Computed values

At the PBE level, BaNiIn₄ in Pmma shows a magnetization M of 0.00 Bohr magnetons per atom.
At the LDA level, V3Mn3Sn2 in Pm (at 7.5 GPa) (remark: doubtful) shows a density of states within about 0.2 eV of the Fermi energy of 0.800 states/eV per atom, a spin polarization P close to the Fermi level of 4.39 % and a maximum local spin moment of 1.723 μ_B.
According to mBJ, Sn₃SiO₈ in R-3 (+2% [11-20] uniaxial strain) (remark: doubtful) has a hole effective mass mh* harmonically averaged over directions of 2.148 m₀.
According to PBE, rutile SnO₂ in P4₂/mnm (Imma input geometry) has a formation enthalpy of -1.61 eV/atom. As measured, it has a formation enthalpy of -581 kJ/mol, or -2.01 eV/atom (cassiterite, 298 K).
At the MACE-MPA-0 (machine-learned potential) level, TiNb₂CN₂ in P-3m1 shows a formation enthalpy of -1.10 eV/atom.
At the GW (G₀W₀@PBE) level, WMoTe₄ in P-6m2 shows a computed energy gap of 0.92 eV.
At the PBEsol level, SnPb3Se2Te2 in C2/m shows a ρ of 7.916 g cm⁻³, an average distance from each atom to its closest neighbor of 3.063 Å, a cell parameter a of 14.64 Å, a b-axis length of 4.407 Å, a lattice parameter c of 7.613 Å and a conventional-cell β of 99.82 degrees.
According to PBE+D3, InBAsSb in P3m1 has a volume per atom of 23.0 A^3/atom.
At the PBEsol level, Ag₂NiSn in P4/nmm ((110) biaxial strain, ε = +3%) shows an ε⊥ (normal to the (110) plane) of -3.220 %.
At the LDA level, a sheet of FeBr2 (+1% biaxial strain in its plane) shows a density of states within about 0.2 eV of the Fermi energy of 1.214 states/eV per atom, a spin polarization P close to the Fermi level of -100 % and a maximum local spin moment of 3.323 μ_B.
At the PBEsol level, InGaScAlO₆ in Cm ((001) biaxial strain, ε = -1.2%) shows a hole effective mass mh* harmonically averaged over directions of 2.625 m₀, a strain energy of 3.500 meV/atom and a mean in-plane stress (negative in compression) of -3.695 GPa.
According to PBE, TaVN₂ in P-6 (+1.5% [0001] uniaxial strain) has a cell parameter a of 5.079 Å, a lattice parameter c of 5.679 Å, a ρ of 10.20 g cm⁻³, an average distance from each atom to its closest neighbor of 2.048 Å, a minimum distance from N to its nearest neighbors of 2.019 Å and a longest N–neighbour distance in the first coordination sphere of 2.137 Å.
According to rev-vdW-DF2, Zr₄Pb₄C₅Ge₃ in P3m1 has a formation enthalpy of 0.60 eV/atom.
At the r2SCAN level, Sr₂HgB₂O₆ in R-3m (remark: doubtful) shows a hole effective mass mh* harmonically averaged over directions of 1.331 m₀.
According to vdW-DF-C09, Fe₅Co₄Pd in P4/mmm has a maximum local spin moment of 2.920 μ_B.
At the PBE level, K₂Zn₃P₂I₂ in Ima2 shows a formation enthalpy of -0.65 eV/atom.
According to r2SCAN, Ti₂CoCu in P4/mmm (remark: doubtful: it includes the strain energy of another functional's geometry) has a formation enthalpy of -0.23 eV/atom.
According to r²SCAN+D3(BJ), SnSeTe in P6₃mc has a ρ of 6.494 g cm⁻³, an average distance from each atom to its closest neighbor of 2.913 Å, a cell parameter a of 3.992 Å, a lattice parameter c of 12.05 Å and an avg. NN distance at the Sn site (6 neighbors) of 2.935 Å.
At the PBEsol level, ZrNbN₂ in P4/mmm shows a volume per atom of 11.1 A^3/atom.
At the PBE level, GeZr₂NbO₈ in P-4m2 shows a formation enthalpy of -2.57 eV/atom.
According to LDA (VWN), V₁₀Sn₃Si₃ in P-62m has a density of states within about 0.4 eV of the Fermi energy of 0.880 states/eV per atom.
According to GFN1-xTB (tight binding), GeSi₂N₄ in Pm ((001) biaxial strain, ε = +1.6%) has a volume per atom of 12.0 A^3/atom.
According to PBE, YScInN₃ in P3m1 has an electron effective mass m* of 0.48 m₀.
According to Stillinger-Weber (force field), Hg₇S₄Se₃ in R3m has a modulus of rigidity (Hill average) of 21.65 GPa, an E_Hill of 58.05 GPa, an elastic constant C11 of 92.67 GPa, an elastic constant C12 of 46.77 GPa, an elastic constant C13 of 43.08 GPa and an elastic constant C33 of 95.45 GPa.